Calculated properties

| Crystal | Space group | Theory | Result |
|---|---|---|---|
| K2CdSiS4 | #121 | PET-OMAD-S (machine-learned potential) | stiffness matrix element C44 7.94 GPa; Poisson's ratio from the Hill-averaged bulk and shear moduli 0.293; vL (polycrystal) 3.821 km/s; vt (polycrystal) 2.067 km/s; Debye characteristic temperature from elastic data 240.2 K |
| LaZrBiO6 | P312 | MACE-MPA-0 (machine-learned potential) | stiffness matrix element C44 48.01 GPa; Poisson's ratio from the Hill-averaged bulk and shear moduli 0.331; vL (polycrystal) 5.244 km/s; vt (polycrystal) 2.639 km/s; Debye characteristic temperature from elastic data 351.9 K |
| Ag2CuVTe4 | #111 | HISS | stiffness matrix element C44 9.08 GPa; Poisson's ratio from the Hill-averaged bulk and shear moduli 0.286; vL (polycrystal) 2.476 km/s; vt (polycrystal) 1.356 km/s; Debye characteristic temperature from elastic data 142.3 K |
| Hg3S2Se | #160 | SevenNet-0 (machine-learned potential) | stiffness matrix element C44 9.51 GPa; Poisson's ratio from the Hill-averaged bulk and shear moduli 0.384; vL (polycrystal) 2.894 km/s; vt (polycrystal) 1.256 km/s; Debye characteristic temperature from elastic data 138.6 K |
| ordered HgS0.6Se0.4 | #160 | Stillinger-Weber (force field) | stiffness matrix element C44 19.63 GPa; Poisson's ratio from the Hill-averaged bulk and shear moduli 0.341; vL (polycrystal) 3.370 km/s; vt (polycrystal) 1.657 km/s; Debye characteristic temperature from elastic data 186.3 K |
| NbPd | P4/mmm | PET-OMAD-S (machine-learned potential) | stiffness matrix element C44 115.4 GPa; Poisson's ratio from the Hill-averaged bulk and shear moduli 0.300; vL (polycrystal) 5.315 km/s; vt (polycrystal) 2.843 km/s; Debye characteristic temperature from elastic data 377.5 K |
| Ga6P4AsSb | #156 | PBEsol | stiffness matrix element C44 35.51 GPa; Poisson's ratio from the Hill-averaged bulk and shear moduli 0.260; empirical Vickers hardness estimate 6.280 GPa; vL (polycrystal) 5.232 km/s; vt (polycrystal) 2.979 km/s; Debye characteristic temperature from elastic data 352.8 K |
| Nb3TiC2Sn2 | #156 | PBEsol | stiffness matrix element C44 105.5 GPa; Poisson's ratio from the Hill-averaged bulk and shear moduli 0.284; vL (polycrystal) 5.722 km/s; vt (polycrystal) 3.143 km/s; Debye characteristic temperature from elastic data 420.4 K |
| CaYPdAg | #216 | PBEsol | stiffness matrix element C44 30.35 GPa; Drude ħω_p (rms average over x, y and z) 5.750 eV; product of resistivity and electron mean free path, averaged over directions 10.09 10⁻¹⁶ Ω m²; Poisson's ratio from the Hill-averaged bulk and shear moduli 0.326; vL (polycrystal) 4.059 km/s; vt (polycrystal) 2.063 km/s |
| Al3P2N | #115 | PET-MAD-S 1.6 (machine-learned potential) | stiffness matrix element C44 82.67 GPa; Poisson's ratio from the Hill-averaged bulk and shear moduli 0.255; empirical Vickers hardness estimate 10.06 GPa; vL (polycrystal) 8.755 km/s; vt (polycrystal) 5.021 km/s; Debye characteristic temperature from elastic data 653.2 K |
| silver lanthanum molybdate | #82 | SevenNet-l3i5 (machine-learned potential) | stiffness matrix element C44 15.64 GPa; Poisson's ratio from the Hill-averaged bulk and shear moduli 0.363; vL (polycrystal) 4.208 km/s; vt (polycrystal) 1.949 km/s; Debye characteristic temperature from elastic data 268.0 K |
| Sc3CuAl3Si2 | #189 | MACE-MPA-0 (machine-learned potential) | stiffness matrix element C44 87.17 GPa; Poisson's ratio from the Hill-averaged bulk and shear moduli 0.236; vL (polycrystal) 7.125 km/s; vt (polycrystal) 4.189 km/s; Debye characteristic temperature from elastic data 540.7 K |